First-principles data

Within PBEsol on HSE06 geometries, an N vacancy (charge -1; 3.2 Å into the amorphous Si3N4 from the interface; nearest its centre are Si at 0.8 Å, Si at 1.7 Å and Si at 2.3 Å) in a stack of Si3N4/Si(001) stack (remark: atoms' shifts narrowly missed their lab check; one small model of the interface) is found to have an initial-state N 1s binding-energy shift caused by the defect (one atom 2.7 Å from the defect's centre) of -0.10 eV, an initial-state Si 2p binding-energy shift caused by the defect (one atom 2.8 Å from the defect's centre) of -0.41 eV, an initial-state N 1s binding-energy shift caused by the defect (one atom 2.9 Å from the defect's centre) of -0.32 eV, an initial-state N 1s binding-energy shift caused by the defect (one atom 3.0 Å from the defect's centre, the lower in value of 2 sorts there) of -0.43 eV, an initial-state N 1s binding-energy shift caused by the defect (one atom 3.0 Å from the defect's centre, the higher in value of 2 sorts there) of -0.12 eV and an initial-state Si 2p binding-energy shift caused by the defect (one atom 3.0 Å from the defect's centre) of -0.22 eV.
Within PBEsol on HSE06 geometries, an N dangling bond (backed by two Si and one Ga) (charge +1; 1.4 Å into the amorphous Si3N4 from the interface at the Ga face (0001) of GaN; nearest its centre are N at 0.0 Å, N at 1.5 Å and Si at 1.9 Å) in a stack of Si3N4/GaN structure with polar interfaces (remark: atoms' shifts narrowly missed their lab check; one small model of the interface) is found to have an initial-state N 1s binding-energy shift caused by the defect (one atom 0.0 Å from the defect's centre) of 2.28 eV, an initial-state N 1s binding-energy shift caused by the defect (one atom 1.5 Å from the defect's centre) of 3.47 eV, an initial-state Si 2p binding-energy shift caused by the defect (one atom 1.9 Å from the defect's centre, the lower in value of 2 sorts there) of 0.43 eV, an initial-state Si 2p binding-energy shift caused by the defect (one atom 1.9 Å from the defect's centre, the higher in value of 2 sorts there) of 0.58 eV, an initial-state Ga 2p binding-energy shift caused by the defect (one atom 2.1 Å from the defect's centre) of 0.57 eV and an initial-state Si 2p binding-energy shift caused by the defect (one atom 2.8 Å from the defect's centre) of 0.85 eV.
Within PBEsol on HSE06 geometries, an N dangling bond (backed by three Ga) (charge 0; spin moment 1 μB; 1.0 Å into the GaN from the interface; nearest its centre are N at 0.0 Å, Ga at 1.9 Å and Ga at 1.9 Å) in a stack of SiO2 on GaN(1-100) (remark: atoms' shifts narrowly missed their lab check; one small model of the interface) is found to have an initial-state N 1s binding-energy shift caused by the defect (one atom 3.3 Å from the defect's centre) of -0.01 eV, an initial-state Ga 2p binding-energy shift caused by the defect (one atom 3.4 Å from the defect's centre) of -0.03 eV, an initial-state O 1s binding-energy shift caused by the defect (one atom 3.5 Å from the defect's centre) of -0.12 eV and an initial-state Ga 2p binding-energy shift caused by the defect (mean over 2 atoms 3.5 Å from the defect's centre) of 0.01 eV.
An N vacancy (charge 0; spin moment 1 μB; 3.7 Å into the amorphous Si3N4 from the interface at the N face (000-1) of Al0.25Ga0.75N; nearest its centre are Si at 1.1 Å, Si at 2.2 Å and Si at 2.3 Å) in a stack of Si3N4/Al0.25Ga0.75N structure with polar interfaces was studied in PBEsol on HSE06 geometries (remark: atoms' shifts narrowly missed their lab check; one small model of the interface; the carrier is trapped on other atoms nearby), where its initial-state N 1s binding-energy shift caused by the defect (one atom 2.9 Å from the defect's centre) equals 0.01 eV, its initial-state Si 2p binding-energy shift caused by the defect (one atom 3.1 Å from the defect's centre) equals 0.17 eV, its initial-state N 1s binding-energy shift caused by the defect (one atom 3.2 Å from the defect's centre) equals -0.25 eV, its initial-state N 1s binding-energy shift caused by the defect (one atom 3.3 Å from the defect's centre, the lower in value of 2 sorts there) equals -0.35 eV, its initial-state N 1s binding-energy shift caused by the defect (one atom 3.3 Å from the defect's centre, the higher in value of 2 sorts there) equals -0.03 eV and its initial-state Si 2p binding-energy shift caused by the defect (one atom 3.3 Å from the defect's centre) equals 0.24 eV.